{"formula": "Y3IrAu2", "sg": "P4/mmm", "xc": "r2SCAN", "plasma frequency [eV]": 5.30, "rms Fermi velocity [×10⁵ m/s]": 6.48, "resistivity times mean free path [×10⁻¹⁶ Ω m²]": 11.9, "lowest plasma frequency [eV]": 4.44, "highest plasma frequency [eV]": 5.68, "resistivity times mean free path along best axis [×10⁻¹⁶ Ω m²]": 10.6}
{"formula": "YIr2Al4", "sg": "Pnma", "xc": "r2SCAN", "plasma frequency [eV]": 3.41, "rms Fermi velocity [×10⁵ m/s]": 3.89, "resistivity times mean free path [×10⁻¹⁶ Ω m²]": 18.1, "lowest plasma frequency [eV]": 2.40, "highest plasma frequency [eV]": 4.66, "resistivity times mean free path along best axis [×10⁻¹⁶ Ω m²]": 10.6}
{"formula": "Y2RuGeSi", "sg": "C2/m", "xc": "r2SCAN", "plasma frequency [eV]": 2.13, "rms Fermi velocity [×10⁵ m/s]": 2.74, "resistivity times mean free path [×10⁻¹⁶ Ω m²]": 32.3, "lowest plasma frequency [eV]": 1.75, "highest plasma frequency [eV]": 2.41, "resistivity times mean free path along best axis [×10⁻¹⁶ Ω m²]": 25.2}
{"formula": "CaRh2GeSi", "sg": "I4mm", "xc": "r2SCAN", "plasma frequency [eV]": 4.52, "rms Fermi velocity [×10⁵ m/s]": 7.03, "resistivity times mean free path [×10⁻¹⁶ Ω m²]": 17.5, "lowest plasma frequency [eV]": 4.02, "highest plasma frequency [eV]": 5.37, "resistivity times mean free path along best axis [×10⁻¹⁶ Ω m²]": 13.9}
{"formula": "Ba6Pt2AgAu", "sg": "R3", "xc": "r2SCAN", "plasma frequency [eV]": 1.55, "rms Fermi velocity [×10⁵ m/s]": 2.99, "resistivity times mean free path [×10⁻¹⁶ Ω m²]": 65.3, "lowest plasma frequency [eV]": 1.54, "highest plasma frequency [eV]": 1.58, "resistivity times mean free path along best axis [×10⁻¹⁶ Ω m²]": 64.1}
{"formula": "MnRuRhAl", "sg": "F-43m", "xc": "r2SCAN", "plasma frequency [eV]": 3.66, "rms Fermi velocity [×10⁵ m/s]": 3.80, "resistivity times mean free path [×10⁻¹⁶ Ω m²]": 14.8}
{"formula": "ScIrSn2", "sg": "Cmcm", "xc": "r2SCAN", "plasma frequency [eV]": 2.79, "rms Fermi velocity [×10⁵ m/s]": 3.92, "resistivity times mean free path [×10⁻¹⁶ Ω m²]": 28.5, "lowest plasma frequency [eV]": 2.53, "highest plasma frequency [eV]": 2.91, "resistivity times mean free path along best axis [×10⁻¹⁶ Ω m²]": 25.2}
{"formula": "Sr2Cr2O5N", "sg": "P4/mmm", "xc": "r2SCAN+U", "plasma frequency [eV]": 1.84, "rms Fermi velocity [×10⁵ m/s]": 2.30, "resistivity times mean free path [×10⁻¹⁶ Ω m²]": 34.6, "lowest plasma frequency [eV]": 0.60, "highest plasma frequency [eV]": 2.22, "resistivity times mean free path along best axis [×10⁻¹⁶ Ω m²]": 24.3}